Computed values

* ZnGa4As4S [R3m, rhombohedral]: r²SCAN distance to the next valence band 0.00 eV
* KAg2Be2F7 [R32, rhombohedral]: r²SCAN distance to the next valence band 0.00 eV
* Sr5Bi3H [I4/mcm, tetragonal]: r²SCAN+rVV10 distance to the next valence band 0.00 eV
* delafossite CuTaN2 [R-3m]: r²SCAN distance to the next valence band 0.00 eV
* Cs3PbHg2F9 [P-3m1, trigonal]: r²SCAN distance to the next valence band 1.56 eV
* BaGaO(BO3) [Pccn]: r²SCAN distance to the next valence band 0.00 eV
* strontium iodide [Pbca, orthorhombic]: r²SCAN+rVV10 distance to the next valence band 0.00 eV
* RbLiPb2Cl6 [R3, rhombohedral]: r²SCAN+rVV10 distance to the next valence band 0.99 eV
* Bi3Ga5O12 [Ia-3d, cubic]: r²SCAN distance to the next valence band 0.00 eV
* K2TiOSe2 [C2/m, monoclinic]: r²SCAN+rVV10 distance to the next valence band 0.03 eV
* Ca(O2)Br [C2/m, monoclinic]: r²SCAN distance to the next valence band 1.16 eV
* calcium triphosphide [C2/m, monoclinic]: r²SCAN distance to the next valence band 0.67 eV
* CsCrUO6(OH)·H2O [P2_1/c, monoclinic]: r²SCAN distance to the next valence band 0.00 eV
* Ba2CdSi2O7 [P-42_1m, tetragonal]: r²SCAN distance to the next valence band 0.04 eV
* LaAl3(BO3)4 [R32, rhombohedral]: r²SCAN distance to the next valence band 0.25 eV
* Li2TiSiO5 [P4/nmm]: r²SCAN distance to the next valence band 0.62 eV
* La2MgO4 [Cmce]: r²SCAN distance to the next valence band 0.00 eV
* C20H18I4N4O2 [P-1, triclinic]: r²SCAN+rVV10 distance to the next valence band 0.08 eV
* La2Cu2O2TeSe [P4mm, tetragonal]: r²SCAN distance to the next valence band 0.00 eV
* CsRbTl2Cl8 [I-4, tetragonal]: r²SCAN+rVV10 distance to the next valence band 0.00 eV
* La2CrN4 [Pnma, orthorhombic]: r²SCAN distance to the next valence band 0.02 eV
* Ba(N3)Cl [P21/m]: r²SCAN distance to the next valence band 0.00 eV
* LiGaSnO4 [Imma, orthorhombic]: r²SCAN distance to the next valence band 0.07 eV
* K3NaTh2O6 [C2/c, monoclinic]: r²SCAN distance to the next valence band 0.00 eV